DFT results

Br1 Cl1 F4 Hf1 K2 (space group #8) (P = 1.5 GPa) was studied in BLYP, where its theoretical minimum direct energy gap equals 4.907 eV.